Simulation summary

Q: What does DFT (r2SCAN) give for H interstitial in amorphous Ga-Zn-O (Ga:Zn = 1:1) (model 5 (162 atoms/cell), Fermi level at E_C, reservoir ½H2) (remark: a learned potential made the glass; the activation energy is too high, to judge by measurements)?
A: The combined formation (lowest) and long-range migration energy, E_f + E_b, in the +1 charge state is 0.46 eV.

Q: What does DFT (r2SCAN) give for Ag hopping between interstitial positions in TaN in No. 189?
A: The Bader charge on Ag at the saddle point is 0.05 e, the magnetic moment of Ag at the transition state is 0 μ_B, the relaxation volume ΔV_rel at the transition state is 27.1 Å³, the closest Ag-N contact in the saddle-point configuration is 2.01 angstrom and the closest Ag-Ta contact in the saddle-point configuration is 2.40 angstrom.

Q: What does r2SCAN+rVV10 give for the reaction La-O + HCl → La-Cl + H-O of one molecule with one La-O bond in amorphous-phase La2O3 (one typical site with d(La–O) = 2.41 Å, CN(attacked La) = 6 O, CN(leaving O) = 4 La, ∠La–O–La = 95°, 98° and 110° to this bond) (remark: this method missed its lab check on reaction energies; a learned potential made the glass; other bonds change too; the search is unsure in glasses with a metal; the molecule falls apart with no barrier; the attacked bond doesn't fully break)?
A: The Gibbs free energy of reaction at 25 °C with each gas at 1 bar is -1.10 eV, the Gibbs free energy of reaction at 400 °C with each gas at 1 bar is -0.51 eV and the Gibbs free energy of reaction at 900 °C with each gas at 1 bar is 0.25 eV.

Q: What does r2SCAN+rVV10 give for a neutral Sb atom on As's site in unpassivated clean InAs(110) surface (1.57 nm² slab cell) (remark: this method missed its lab check)?
A: The surface segregation energy from the 6th atomic layer, negative if favorable is -0.33 eV, the E_seg(6→2), negative = favourable is -0.05 eV, the energy change on moving the atom from the sixth layer to the third layer is -0.08 eV and the E(layer 4) − E(layer 6) is -0.01 eV.

Q: What does DFT (r2SCAN) give for Na at an Ta site in a-Ta39Al14N47 (site-averaged) (remark: a learned potential made the glass)?
A: The q_Bader(Na) is 0.80 e, the volume of the Bader basin of Na is 6.8 Å³, the Na magnetic moment is 0 μ_B and the nearest-neighbor distance of Na is 2.21 angstrom.

Q: What does RPBE give for diffusion of the Al self-interstitial along the coincidence interface of RuAl(110) with Ti(0001) (10:18 interface supercell, azimuthal rotation 5.3°, misfit strain of -2.2% and -4.2% taken up by Ti) (remark: the same calculation in r2SCAN missed its lab check; an idealized interface; metastable, as the host can rebuild around the defect; the defect's lowest form includes an antisite, and might come apart)?
A: The segregation energy of the defect from the RuAl lattice interior (negative = trapped at the boundary) is -1.81 eV.

Q: What does hybrid DFT (HSE06) give for a defect pair of an O monovacancy and substitutional In on the Hf site in monoclinic HfO2 (charge-state-specific ground-state geometry) (remark: the supercell may bias an open shell's anisotropy; not checked against measurements)?
A: The lowest principal elastic dipole moment at charge +2 and E_F = E_v (positive sign: defect expands the lattice) is 1.0 eV, the middle principal elastic dipole moment at charge +2, Fermi level at VBM (sign convention: positive expands the crystal) is 3.1 eV and the largest eigenvalue of the defect force-dipole tensor at charge +2, with the Fermi level at the valence band edge (positive when the defect expands the lattice) is 7.3 eV.

Q: What does r2SCAN + T-matrix and Boltzmann transport give for substitutional Mn on the Ga site in monoclinic Ga2O3 (1 × 10²⁰ neutral defects per cm³ on octahedral gallium sites, 4 unpaired spins each, mean over crystal directions) (remark: this method missed its lab check; leaves out scattering by the defect's spin or reorientation; probably a little high, from the phonon mesh)?
A: The relative reduction in κ_ph (300 K) is 7.8 % and the Δ(1/κ) at 300 K is 4.5 m K/kW.

Q: What does DFT (r2SCAN) give for Co diffusion along the Cu(111)/O-terminated α-quartz SiO2(0001) coincidence interface (near-coincidence 4:1 cell, rotated through 0°, SiO2 layer under 2.8% and 2.8% in-plane strain) (remark: this method missed its lab check; an idealized interface)?
A: The Q along [1-21] (formation + migration) is 1.29 eV.

Task: estimate the optB86b-vdW on r2SCAN geometries result for dissolved Pd in TiSi2 in Cmcm (rich limits set by the pure elements or spontaneous vacancies, ignoring other compounds) (remark: not checked against measurements).
Answer: Q_int (equilibrium, Ti-rich, from the most stable site) 5.53 eV and Q_int (equilibrium, Si-rich, from the most stable site) 4.68 eV

Q: What does r2SCAN+rVV10 give for one Bi atom on free-standing pristine monolayer 1T-ZrS2 (remark: not checked against measurements; may not be converged)?
A: The through-plane migration barrier across the sheet from the deepest site is 3.62 eV.

Task: estimate the RPBE//rev-vdW-DF2 result for AlI3 on Al/Sc-terminated Al3Sc(111) in the presence of preadsorbed chlorine (8.6 × 10¹⁴ atoms/cm²) (simulation cell of 1.16 nm² in the surface plane) (remark: the same calculation in rev-vdW-DF2 missed its lab check on clean surfaces; it binds differently on the clean surface).
Answer: change in E_ads with respect to the pristine surface (positive = less strongly bound) 1.92 eV

Q: What does harmonic transition-state theory on r2SCAN+rVV10//rev-vdW-DF2 give for the reaction CH3C(CH)CH3* → CH3C(C)CH3* + H* on Al-terminated D023-ZrAl3(110) (remark: the same calculation in rev-vdW-DF2 missed its lab check on barriers)?
A: The log10(k_1/s⁻¹), forward step, T = 200 °C is 4.1, the log10(k_1/s⁻¹), forward step, T = 300 °C is 5.6, the log10(k_1/s⁻¹), forward step, T = 400 °C is 6.7 and the log10(k_rev/s⁻¹) at 300 °C, per site at unit coverages is 8.1.

Q: What does harmonic transition-state theory on rev-vdW-DF2 give for BH3* → BH2* + H* on Ir(211) precovered with 14.6 F/nm² (simulation cell of 1.09 nm² in the surface plane) (remark: this method missed its lab check on clean surfaces' barriers; the layer rearranges into a higher form than its reference, and a lower one may exist; the layer has a lower arrangement that the search missed; the barrier may be far too high, as the path may not begin at the reactant's lowest pose; the saddle has no imaginary mode on a rigid slab; the saddle is mainly another motion than the bond's breaking)?
A: The log10(k_1/s⁻¹), forward step, T = 200 °C is 10.1, the log10(k_1/s⁻¹), forward step, T = 300 °C is 10.6 and the log10(k_1/s⁻¹), forward step, T = 400 °C is 11.0.

Q: What does hybrid DFT (HSE06) give for substitutional Be on the Zr site in Pb2ZrTiO6 in No. 160 (remark: a further charge may be stable)?
A: The q_max (stable charge states) is 0.00 e and the lowest stable defect charge state is -2 e.

Task: estimate the DFT (r2SCAN) result for an In atom (bonded to 5 O; 3.13 Å from the defect) at an O vacancy (charge 0; the missing O was bonded to 1 In, 1 Ga and 1 Zn; nearest metals Zn at 1.5 Å, Ga at 1.7 Å, In at 2.5 Å, In at 3.1 Å and Ga at 3.4 Å) in amorphous phase of In-Ga-Zn-O with 3:2:1 cation stoichiometry (remark: such values missed their lab check, which had only other elements; a learned potential made the glass).
Answer: C_Q(¹¹⁵In) -400 MHz and quadrupole asymmetry parameter η 0.23

Q: What does TASK on r2SCAN geometries give for ZnTe:Na (F-43m, N_Na = 2.8×10²⁰ cm⁻³, 1.56% of Zn sites) (non-SOC calculation, ordered array of charge-neutral dopants, undoped r2SCAN+rVV10 cell parameters) (remark: the same calculation in HSE06 missed its lab check)?
A: The calculated host band gap change from the same number of free holes alone (jellium countercharge, no dopant atoms) is 0.000 eV, the upward shift of the absorption onset energy (pristine host, same hole density, uniform neutralising background) is 0.199 eV, the conductivity effective mass of the undoped host with an equal hole concentration in jellium is 0.508 mₑ and the unscreened Drude plasma frequency of the pure host with equivalent jellium-compensated hole doping is 0.869 eV.

Task: estimate the rev-vdW-DF2 result for the band of the S-H stretch of weakly hydrogen-bonded SH2 bonded to Zn (the higher in wavenumber of 2 such; one mode per cell) at the reacting site after the step S-H* + MoO2Cl2 → S-MoO2Cl* + HCl on zincblende ZnS(110) surface with one H2S adsorbed per surface Zn atom and 1/3 of the molecules dissociated to SH + H (lateral cell size 1.2 nm²) (remark: the product may have lower forms).
Answer: mean bond length ⟨r⟩ of the stretching bonds 1.371 angstrom

Task: estimate the hybrid DFT (HSE06) result for a defect pair of substitutional Ge on the Si site and substitutional B on the Si site in α-quartz SiO2 in No. 154 (spin state with total moment 1 μB for defect charge -2 and 0 μB for defect charge -3, metastable form of the defect at charge -3) (remark: one charge is never the lowest (negative U); the pair isn't bound at some charges; an unsure charge correction; one vibration describes it poorly; such barriers missed their lab check, and real ones can be far lower).
Answer: classical barrier to electron trapping by the defect in charge state -2, from configuration-coordinate curves 0.48 eV and activation barrier for capture of an electron at charge -2, Marcus model 0.22 eV

Task: estimate the rev-vdW-DF2 result for Si3H8* on Si-terminated tetragonal MoSi2(112) with Br* preadsorbed at 6.5 nm⁻² (simulation cell of 1.24 nm² in the surface plane) (remark: the surface itself rearranges; the layer has a lower arrangement that the search missed).
Answer: Bader charge on the adsorbate (net) 0.00 e, adsorption-induced work function shift Δφ 0.01 eV and top harmonic vibrational frequency of the adsorbed species 2159 cm⁻¹

Task: estimate the LAK on r2SCAN geometries result for a Zn atom (bonded to 4 O; 3.08 Å from the defect) at an O vacancy holding one H (charge -1; as H on metal; the missing O was bonded to 1 In and 3 Zn; nearest metals Zn at 1.3 Å, In at 2.0 Å, Zn at 2.1 Å, Zn at 2.3 Å and Zn at 3.1 Å) in amorphous In-Zn oxide (In:Zn = 1:3) (remark: such values missed their lab check; a learned potential made the glass; it may ionize in a larger cell; metals trap two of the electrons, and in HSE06 such forms are almost never as stable as charge +1).
Answer: ⁶⁷Zn quadrupolar coupling constant C_Q 15.0 MHz

Q: What does hybrid DFT (HSE06) give for N on O's site next to Si on Hf's site in HfZrO4 in Pc (polar orthorhombic phase, Hf and Zr in alternate (001) planes, charge +2, spin 1/2, on the O site with 2 Hf and 2 Zr at a mean 2.19 Å, about C1 symmetry, nucleus: N with 1 O at 1.36 Å, 1 Si at 1.81 Å and 1 Zr at 2.39 Å, part of the defect and with the most spin)?
A: The isotropic hyperfine parameter A_iso of ¹⁴N is 36.2 MHz, the ¹⁴N dipolar HFCC A_dip (A∥ = A_iso + 2A_dip) is 38.3 MHz, the spin density integrated over the atom's Voronoi cell is 0.693 electrons, the s contribution to the site's PAW-sphere spin magnetisation is 0.022 electrons and the spin-up minus spin-down p occupation in the atom's PAW sphere is 0.484 electrons.

Q: What does PBEsol ΔSCF on r2SCAN+rVV10 geometries give for a C atom (in C2H5Al; bonded to 3 H and C) of reacted AlEt3 (split into C2H5Al (on Ga and N) and 2 × C2H5 (on Ga)) on bare, unpassivated (10-10) GaN (1.01 nm⁻² coverage) (remark: its lab check passed, but had no case like this; other products may be lower)?
A: The E_B(C 1s) (adsorbate-free surface E_vac = 0, calibrated to one experimental line) is 290.12 eV.

Q: What does r2SCAN+rVV10 give for a free-standing (111) film of 6 cation layers cut from monoclinic (P21/c) Hf0.5Zr0.5O2 (Hf and Zr in alternate planes, bare, doped with 2 Y for Hf and 1 O vacancy per 49 Å² cell, dopants in the middle layers) (remark: not checked against measurements; the k-mesh can miss a band edge)?
A: The ionisation energy I measured to the upper of the slab's two vacuum levels is 7.12 eV, the ionisation potential referenced to the lower of the two faces' vacuum levels is 6.88 eV, the depth of the conduction band minimum below the higher of the two surface vacuum levels is 3.12 eV, the depth of the conduction band minimum below the lower of the two surface vacuum levels is 2.88 eV and the calculated E_gap (counting any surface states) is 4.00 eV.